| Crystal | Symmetry | System | Functional | Remark | Surface energy [J/m2] |
|---|---|---|---|---|---|
| (100) Hg5SeTe4 surface | I-4 | d_slab = 5.1 Å | GGA-PBEsol | - | 0.3 |
| (110) Pb4Se3Te surface | P4/mmm | d_slab = 12.4 Å | PET-MAD-S 1.6 (machine-learned potential) | - | 0.2 |
| (10-10) LiTbSe2 surface | R-3m | d_slab = 4.7 Å | GGA-PBEsol | - | 0.7 |
| (001) V2MoGe6 surface | C222 | d_slab = 13.2 Å | r²SCAN | doubtful: it includes the strain energy of another functional's geometry | 1.3 |
| (0001) TiZn3 surface | P63/mmc | d_slab = 6.4 Å | r²SCAN | - | 1.6 |
| (110) alpha-zirconium monosilicide surface | Pnma | d_slab = 8.3 Å | HSE | doubtful: it includes the strain energy of another functional's geometry | 2.0 |
| (010) InSeO3F surface | P21/m | d_slab = 10.2 Å | DFT-LDA | doubtful: it includes the strain energy of another functional's geometry | 0.5 |
| (10-11) AuAg4 surface | R-3m | d_slab = 9.9 Å | GGA-PBEsol | - | 1.2 |
| (11-20) Sc2BiTe surface | R-3m | d_slab = 4.2 Å | BEEF-vdW | - | 0.6 |
| CuInSn | P4/nmm | (100) surface, 9.0 Å film | r²SCAN | - | 0.6 |
| (010) Sr3Au4Al2 surface | C2/m | d_slab = 6.9 Å | r²SCAN | - | 0.9 |
| (110) Zr4CoPd surface | P4/mcc | d_slab = 9.1 Å | r²SCAN | - | 1.6 |
| IrRh4Al5 | P4/mmm | (110) surface, 8.4 Å film | GGA-PBEsol | - | 2.1 |
| (110) FeRhCoGa surface | F-43m | d_slab = 6.2 Å | optPBE-vdW | doubtful: it includes the strain energy of another functional's geometry | 1.9 |
| (11-20) HgIn4P4S surface | R3m | d_slab = 8.3 Å | GGA-PBEsol | - | 0.6 |
| (10-10) Tl2ZrF6 surface | P-3m1 | d_slab = 15.8 Å | HSE | - | 0.1 |
| BaPd4Ge4 | I4/m | (001) surface, 9.5 Å film | r²SCAN | - | 0.7 |
| (110) IrCo2Ni2Al5 surface | P4mm | d_slab = 4.1 Å | HSE | doubtful: it includes the strain energy of another functional's geometry | 1.8 |
| hexagonal Gd2O3 | P-3m1 | (11-20) surface, 7.4 Å film | rigid-ion Morse (force field) | - | 1.2 |
| (11-20) Ba2Pd6SiAs surface | R-3m | d_slab = 10.0 Å | r²SCAN+SOC | doubtful: it includes the strain energy of another functional's geometry | 0.9 |
| (0001) Ta2W2Mo surface | R-3m | d_slab = 13.7 Å | GGA-PBEsol | - | 3.6 |
| ZrTaRu | I4mm | (110) surface, 11.3 Å film | HSE | doubtful: it includes the strain energy of another functional's geometry | 2.5 |
| (001) Ag5Se4 surface | I4/m | d_slab = 8.6 Å | r²SCAN | doubtful: it includes the strain energy of another functional's geometry | 0.2 |
| Rb3RhH6 | Fm-3m | (110) surface, 9.1 Å film | r²SCAN+rVV10 | doubtful: it includes the strain energy of another functional's geometry | 0.5 |